Ba2Cu3O4Br2 in I4/mmm by r2SCAN+U → bromine 4p occupation number per atom 5.7, mean energy of the filled bromine 4p states measured from the valence band edge -2.74 eV
hexagonal K5V3Cl12 in P-62m by HSE → maximum magnitude of the atomic-sphere moment μ(V) 2.27 μ_B
monoclinic K3Pa2NpN6 in C2/m by r²SCAN → largest on-site spin moment (sphere-integrated) 1.94 μ_B
Ag2MgCr2O8 in Amm2 by r²SCAN → calculated direct band gap 1.48 eV
Rb2CdSiO4 in C2221 by r²SCAN → Si–O nearest-neighbor distance 1.63 Å, Cd–O nearest-neighbor distance 2.17 Å, Rb–O nearest-neighbor distance 2.82 Å
monoclinic AgAuSn2 in P2_1/m by r²SCAN → optical dielectric constant (real part, 633 nm) -19, absorptive part ε2 of the complex permittivity for 633 nm light 25
SrTcO4F in C2/m by r2SCAN + SOC → band gap Eg including spin-orbit coupling (r2SCAN) 3.36 eV
orthorhombic La2NiCu3 in Pmm2 by r²SCAN → maximum ρλ over the transport axes 15.2 ×10⁻¹⁶ Ω m²
Sr6N3H2Cl in P-3m1 by r2SCAN shifted to the HSE06 gap → direct-transition absorption onset at α = 1 × 10⁴ cm⁻¹ 2.89 eV, calculated E_onset − Eg 0.08 eV, direct-transition absorption onset at α = 10 × 10⁴ cm⁻¹ 3.26 eV, direct absorption coefficient at 589 nm 0.00 per μm, theoretical maximum power conversion efficiency of a 0.5 μm thick solar cell from direct absorption 5.8 %
YZr2Ni in P4mm by r²SCAN → bulk modulus K 83 GPa
cubic MgIr2Al in Fm-3m by r²SCAN → density of states at the Fermi level 0.23 per eV per atom
SrAg2PuCl8 in P-1 by r2SCAN+U → net spin moment 0.00 μB per atom
CuNi2S4 in Cmmm by r²SCAN → unscreened plasma frequency 1.59 eV, RMS Fermi velocity 2.36 ×10⁵ m/s, interconnect figure of merit ρλ 48.8 ×10⁻¹⁶ Ω m², plasma frequency along the direction where it is lowest 1.33 eV, maximum plasma energy ħω_p 1.85 eV, resistivity–mean free path product along the best axis 37.8 ×10⁻¹⁶ Ω m²
monoclinic CdS2O3·2H2O in P2_1/c by r2SCAN+rVV10 → hole DOS effective mass 11 m_0, 300 K effective density of valence-band states NV 9.8e+20 per cm³, splitting of the top two valence bands 0.00 eV
triclinic C4H5N3I2 in P-1 by r2SCAN+rVV10 → iodine 5p occupation number per atom 4.8, mean energy of the filled iodine 5p states measured from the valence band edge -1.74 eV
hexagonal CaYPd4Al2 in P-6m2 by r²SCAN → average Bader volume of Ca 13.7 Å3, average Bader volume of Y 15.1 Å3, average Bader volume of Pd 25.7 Å3, average Bader volume of Al 10.6 Å3
NaIn2UI6 in R3 by r2SCAN+U → m*_DOS (electrons) 2.9 m_0, effective density of states for electrons at room temperature 1.2e+20 per cm³, energy separation to the next conduction band of the same spin 0.06 eV, energy of the opposite-spin conduction band minimum above the CBM 0.37 eV, mh* 16 m_0, hole DOS effective mass 4.6 m_0
orthorhombic TaRuZn in Cmcm, 99Ru Mössbauer spectrum by r²SCAN → Ru Mössbauer isomer shift with respect to ruthenium metal 0.08 mm/s, eQV_zz(Ru) 0.11 mm/s, Vzz at the Ru nucleus 1.41 ×10²¹ V/m², EFG asymmetry parameter η at the Ru site 0.10
tetragonal Rb4NaCu3F12 in I4/mmm by r²SCAN → average Bader volume of Rb 22.1 Å3, average Bader volume of Na 7.7 Å3, average Bader volume of Cu 8.2 Å3, average Bader volume of F 13.5 Å3
monoclinic CeSe2Br2 in C2/m by r2SCAN+rVV10 shifted to the HSE06 gap → calculated E_onset − Eg 0.14 eV, direct-transition absorption onset at α = 10 × 10⁴ cm⁻¹ 1.77 eV, direct absorption coefficient at 589 nm 22 per μm, theoretical maximum power conversion efficiency of a 0.5 μm thick solar cell from direct absorption 27.5 %
hexagonal barium chloride in P-62m by r2SCAN+rVV10 → average electron effective mass 0.61 m_0
Ce2Ni5C3 in P4/mbm by r²SCAN → average Bader volume of Ce 19.1 Å3, average Bader volume of Ni 13.3 Å3, average Bader volume of C 9.8 Å3
monoclinic Rb3As2 in C2/c by r2SCAN+rVV10 → magnetization 0.065 T, degree of spin polarisation at the Fermi energy -98 %
C5HBrClN3S in P21/c by HSE → calculated bandgap energy 2.83 eV